DFT results

At the rev-vdW-DF2 level, MoOBr2 on Si-terminated h-MoSi2(10-11) shows a r(Mo–O) within the adsorbate of 2.02 Å.
At the r2SCAN level, the C-C pair (C_{O}–C_{O}) in monoclinic hafnium(IV) oxide (P21/c) (charge +1, at a 3-fold site of O, C1 symmetry, atom: the other of the defect's two C, with 1 C and 3 Hf as neighbours) shows an Einstein frequency along the stiffest axis (all other atoms fixed) of 1193 1/cm, a middle principal Einstein frequency of the atom with the rest of the lattice held fixed of 459 1/cm and a single-atom vibrational frequency in the softest direction with all other atoms frozen of 417 1/cm.
At the transition-state theory on r2SCAN+rVV10 level, the reaction Hthd → thd* + H* (by O-H scission, opening one of the surface's Si-O bonds; Hthd = 2,2,6,6-tetramethyl-3,5-heptanedione (enol)) on amorphous SiO2 with 4.1 OH/nm² (1.45 nm² cell, gas at 10 Pa) (remark: this method missed its lab check on sticking probabilities; one patch of a glass that a learned potential made; the product can fall back, so it assumes a further step that takes 1 s; the slab has a lower form; with estimated vibrations) shows a log10(r_net / s⁻¹) per site at 150 °C, competing reactions neglected of -8.7, a log10(r_net / s⁻¹) per site at 250 °C, competing reactions neglected of -10.0, a log10(r_net / s⁻¹) per site at 350 °C, competing reactions neglected of -10.9 and a log10(r_net / s⁻¹) per site at 450 °C, competing reactions neglected of -11.5.
At the transition-state theory on r2SCAN+rVV10 level, the reaction Ru(tmm)(CO)3 → Ru(tmm)(CO)2* + CO* (Ru(tmm)(CO)3 = tricarbonyl(trimethylenemethane)ruthenium) at a full inhibitor layer of ethanol (bound by EtOH → C2H5O* + ½ H2; 5.4 per nm²) on bare Co(0001) surface (1.47 nm² cell, gas at 10 Pa) (remark: not checked against measurements; from a constrained structure, not a true saddle; the inhibitors move aside, over an unknown barrier; the top may be a constrained point on the way into the layer; with estimated vibrations) shows a log10 A (s⁻¹), reaction from the adsorbed state, 250 °C of 12.6 and a log10 of the rate constant from the adsorbed state in s⁻¹ at 250 °C of -1.0.
According to r2SCAN+rVV10, TMGa on the bare GaAs(110) surface (coverage 0.74 per nm², intact) (remark: this method missed its lab check; at best metastable, as a reacted form is lower in r2SCAN+rVV10) has an adsorbate binding energy E_b (more negative = stronger binding) of -0.98 eV.
At the ωB97M-V//ωB97X-D3(BJ) level, removal of one neutral chlorine atom from MnCl(CO)5⁺ in vacuum to leave Mn(CO)5⁺ (remark: not checked against measurements; the double hybrid and the other functionals disagree; a ground state's spin is unsure) shows an E_diss at 0 K of 2.24 eV.
According to r2SCAN+rVV10, TaF5 adsorbed on bare W(110) (coverage 0.88 per nm², intact) (remark: at best metastable, as a reacted form is lower in r2SCAN+rVV10) has a shortest adsorbate–surface Ta–W distance of 2.78 Å, a shortest adsorbate–surface F–W distance of 2.19 Å and a largest change in tantalum-fluorine bond length on adsorption of 0.133 Å.
At the PBEsol on r2SCAN+rVV10 geometries level, a shorted metal-ferroelectric-metal structure of Pca2_1 Hf0.5Zr0.5O2(001) with W(110) as top and bottom electrodes (8 cation planes thick, ordered alloy, bcc W strained to fit the film, abrupt single-domain model, polarization counted from cubic fluorite, with 1/2 O added for each outermost cation at its top interface, polarized away from the top interface) (remark: the same calculation in HSE06 missed its lab check) shows an electron SBH at the interface on the tail side of the polarization vector of 1.43 eV, a Schottky barrier for electrons Φ_Bn (P toward the contact) of 1.61 eV, an E_F − E_V at the interface that the polarisation points away from of 2.61 eV and a hole Schottky barrier height with polarization pointing toward the interface of 2.43 eV.
According to RPBE ΔSCF on r2SCAN+rVV10 geometries, a Cl atom (in Cl3W; bonded to W) of the adsorbed product of the step WCl4* → WCl3* + Cl* (earlier: WCl5 dissociates at its bond to Cl) on bare Ru(0001) (coverage 0.99 per nm²) (remark: not checked against measurements; the product may have lower forms) has a ΔBE(Cl 2p3/2) vs. Cl bonded to H in HCl(g) (adsorbate-free surface work function Φ added) of -4.54 eV.
At the transition-state theory on optB88-vdW//r2SCAN+rVV10 level, the reaction Ru(EtCp)(dmpd) → Ru(EtCp)* + dmpd* (Ru(EtCp)(dmpd) = (2,4-dimethylpentadienyl)(ethylcyclopentadienyl)ruthenium) at a full inhibitor layer of ethanol (bound by EtOH → C2H5O* + ½ H2; 6.7 per nm²), less one molecule per cell, on bare TiN(100) slab (1.78 nm² cell, gas at 10 Pa) (remark: not checked against measurements; from a constrained structure, not a true saddle; with estimated vibrations) shows a log10 of the rate constant from the adsorbed state in s⁻¹ at 250 °C of -49.0.
At the r2SCAN level, an O vacancy (charge +1; the missing O was bonded to 1 Ga and 3 Zn; nearest metals Ga at 1.6 Å, Zn at 2.0 Å, Zn at 2.0 Å, Zn at 2.6 Å and Zn at 3.5 Å) in amorphous phase of In-Ga-Zn-O with 1:3:6 cation stoichiometry (remark: not checked against measurements; a learned potential made the glass; this form is never the stable one in HSE06) shows a standard deviation of the complete electron paramagnetic resonance line shape from hyperfine coupling to indium, gallium and hydrogen nuclei of 65.6 mT, an rms EPR linewidth ΔB_rms (whole pattern, In, Ga and H hyperfine structure, top-contributing nucleus left out) of 3.8 mT and a spin PR (fraction of the ~150-atom supercell) of 0.047.
At the scalar-relativistic MP2 level, a free pair of neutral sodium and chlorine atoms (lowest electronic state found, classical scattering by the repulsive part of the potential, by centre-of-mass energy) (remark: not checked against measurements) shows a σ_m at 100 eV of 2.58 Å², a σ_m at 300 eV of 1.39 Å², a σ_m at 1000 eV of 0.647 Å² and a σ_m at 3000 eV of 0.257 Å².